{"formula": "SnZnTe2 (tin zinc telluride)", "case": "two-dimensional crystal", "xc": "r2SCAN+D3(BJ)", "lattice constant a [Å]": 4.269, "mean distance to the nearest neighbour [Å]": 2.706, "height between the outermost atoms [Å]": 5.060}
{"formula": "InTe (indium telluride)", "case": "two-dimensional crystal, two layers, turned 180°, Te over Te", "xc": "r2SCAN+D3(BJ)", "lattice constant a [Å]": 4.308, "mean distance to the nearest neighbour [Å]": 2.813, "height between the outermost atoms [Å]": 15.33, "spacing of the two layers' centres [Å]": 9.787}
{"formula": "Cd1 Hg1 S1 Se1", "sg": "R3m, #160", "xc": "PBE", "lattice constant a [Å]": 4.313, "lattice constant c [Å]": 21.15, "density [g/cm³]": 6.201, "mean distance to the nearest neighbour [Å]": 2.619, "mean distance from Hg to its 4 nearest neighbours [Å]": 2.660}
{"formula": "Al2 Bi1 Sb1", "sg": "P-4m2, #115", "xc": "PBEsol", "lattice constant a [Å]": 4.424, "lattice constant c [Å]": 6.253, "density [g/cm³]": 5.219, "mean distance to the nearest neighbour [Å]": 2.698, "mean distance from Sb to its 4 nearest neighbours [Å]": 2.686}
{"formula": "ZrTe2 (zirconium telluride)", "case": "two-dimensional crystal, two layers, turned 180°, Te over Te", "xc": "PBE+D3(BJ)", "lattice constant a [Å]": 3.888, "mean distance to the nearest neighbour [Å]": 2.892, "height between the outermost atoms [Å]": 11.02, "spacing of the two layers' centres [Å]": 7.357}
{"formula": "Se1 Te1 W1", "case": "two-dimensional crystal, two layers, parallel, Se over a hollow", "xc": "PBE+D3(BJ)", "lattice constant a [Å]": 3.389, "mean distance to the nearest neighbour [Å]": 2.603, "height between the outermost atoms [Å]": 10.19, "spacing of the two layers' centres [Å]": 6.680}
{"formula": "MoSe2 (molybdenum selenide)", "case": "two-dimensional crystal, two layers, turned 180°, Se over Mo", "xc": "rev-vdW-DF2", "lattice constant a [Å]": 3.301, "mean distance to the nearest neighbour [Å]": 2.538, "height between the outermost atoms [Å]": 9.873, "spacing of the two layers' centres [Å]": 6.519}
{"formula": "anti-La2O3-type Mg3Sb2", "xc": "PBEsol", "lattice constant a [Å]": 4.555, "lattice constant c [Å]": 7.182, "density [g/cm³]": 4.071, "mean distance to the nearest neighbour [Å]": 2.877, "mean distance from Sb to its 7 nearest neighbours [Å]": 2.951, "experiment": "a = 4.54, c = 7.23 Å (trigonal), density = 4.088 g/cm³ (α)"}